First-principles data

We ran HSE06 on a (001) slab of orthorhombic Ba4Sn3O10 [Cmce, No. 64] (top layer half a layer of O, then O, from the bulk band edges) and found that its E_vac − E_VBM is 7.17 eV.
We ran r2SCAN+rVV10 on the (010) surface of Pb2HgCrO6 [P-1] (ending in O over O and CrO, from the bulk band edges) and found that its E_vac − E_VBM is 6.46 eV.
When the (011) surface of SrSiO3 [P-1] (ending in O over Sr, from the bulk band edges) is calculated with HSE06, the E_vac − E_VBM is 7.28 eV.
We ran HSE06 on a (100) slab of tetragonal LiMnVF6 [P4_2nm, No. 102] (top layer 3 F, then LiMnV, from the bulk band edges) and found that its E_vac − E_VBM is 7.61 eV.